Simulation summary

PtPd6Au2 in C2/m, No. 12, neutral v_Pd center (next to 1 Au, 8 Pd and 3 Pt), 36-atom cell / DFT (PBEsol) / density of states within about 0.4 eV of the Fermi level: 1.395 states/eV per atom
stannite Cu2CdGeS4 / MACE-MPA-0 (machine-learned potential) / shear modulus (Hill average): 24.69 GPa / Young's modulus (Hill average): 65.69 GPa / elastic constant C11: 89.88 GPa / elastic constant C12: 59.63 GPa / elastic constant C13: 52.70 GPa / elastic constant C33: 75.90 GPa
CrTi2ZrN4 in R3m, P substituting for N (next to 3 Cr and 3 Ti), 1 in 16 / DFT (r2SCAN) / density of states within about 0.4 eV of the Fermi level: 0.327 states/eV per atom / spin polarisation near the Fermi level: -7.62 % / net spin moment of the cell: 9.548 μB / largest spin moment on one atom: 2.493 μB
cubic inverse perovskite Ba3SnN, In_Sn center, 1 in 8 / optB86b-vdW (remark: doubtful: it includes the strain energy of another functional's geometry) / substitution energy: 0.86 eV
CoSi4 in P3121, No. 152 / rSCAN (remark: doubtful: the average over energy may be far from the value at the Fermi level itself, and can even change the other way) / density of states within about 0.4 eV of the Fermi level: 0.213 states/eV per atom
CoAg2Cu2 in I4/mmm / DFT (PBEsol) / volume: 13.3 Å³/atom
Ag5In in P-62m, No. 189, Pb_In center, 1 in 6 / PET-OMat-S (machine-learned potential) / substitution energy: 0.59 eV
Sn2MgO3 in Pmn21, No. 31 / DFT (r2SCAN) / median energy of the optical transitions: 4.332 eV
CrB-type LaGa / rev-vdW-DF2 / density of states within about 0.2 eV of the Fermi level: 1.032 states/eV per atom / mean Fermi velocity: 2.312 10⁵ m/s
Co5Pt7 in Cm / DFT (r2SCAN) / density of states within about 0.4 eV of the Fermi level: 0.748 states/eV per atom / spin polarisation near the Fermi level: -43.52 % / largest spin moment on one atom: 2.241 μB
V2FeGa in Ama2, No. 40, neutral vanadium-on-Fe antisite defect, 32-atom cell, from the pure elements / DFT (r2SCAN) / defect formation energy: -0.43 eV
Ni5GeS2 in I4/mmm, No. 139, isolated sheet, 2 layers / DFT (LDA) / cleavage energy: 0.47 J/m2